Computed values

Pmmn CuTe(001) on I4/mmm Ca4P2O(001); r2SCAN+rVV10 (remark: this method failed a lab check: work of separation); work of separation (WoS) 0.503 J/m^2
cubic Ti2C(100) on fcc Au(100), coincidence cell 4; r2SCAN+rVV10; work of separation (WoS) 3.73 J/m^2; shortest interatomic distance across the interface 2.23 Å; contact potential difference Φ(Ti2C) − Φ(Au) -0.950 eV
hexagonal WS2(0001) on cubic GeTe(111); r2SCAN+rVV10; work of separation (WoS) 0.305 J/m^2; shortest interatomic distance across the interface 3.06 Å; interface dipole potential step ΔV -0.000931 eV
bcc Nb(110) on rhombohedral NaInSe2(10-14); r2SCAN+rVV10 (remark: this method failed a lab check: work of separation); work of separation (WoS) 2.09 J/m^2
Fm-3m Co(111) on P63/mmc Ti2AlN(0001); r2SCAN+rVV10; work of separation (WoS) 5.24 J/m^2; shortest interatomic distance across the interface 2.38 Å; contact potential difference Φ(Co) − Φ(Ti2AlN) 0.0892 eV
orthorhombic Fe3C(010) on tetragonal GeO2(101); r2SCAN+rVV10 (remark: this method failed a lab check: work of separation); work of separation (WoS) 3.13 J/m^2
P4/nmm SmSF(001) on F-43m CdS(100); r2SCAN+rVV10; work of separation (WoS) 0.301 J/m^2; shortest interatomic distance across the interface 2.85 Å; interface dipole potential step ΔV -0.412 eV
tetragonal MgF2(100) on pyrochlore La2Zr2O7(110); r2SCAN+rVV10; work of separation (WoS) 0.619 J/m^2; shortest interatomic distance across the interface 1.91 Å; interface dipole potential step ΔV 0.886 eV
α-BiTaO4(010) on HfO2(011) [Pbca]; r2SCAN+rVV10; work of separation (WoS) 1.44 J/m^2; shortest interatomic distance across the interface 2.04 Å; interface dipole potential step ΔV -1.13 eV
tetragonal SnO2(100) on tetragonal LiOH(001); r2SCAN+rVV10; work of separation (WoS) 0.250 J/m^2; shortest interatomic distance across the interface 1.89 Å; interface dipole potential step ΔV 1.01 eV
orthorhombic SrCaSn(001) on cubic FeS2(100); r2SCAN+rVV10; work of separation (WoS) 1.07 J/m^2; shortest interatomic distance across the interface 2.68 Å; interface dipole potential step ΔV -2.14 eV
orthorhombic Sr2Ge(100) on cubic KBr(110); r2SCAN+rVV10; work of separation (WoS) 0.484 J/m^2; shortest interatomic distance across the interface 3.06 Å; interface dipole potential step ΔV 0.260 eV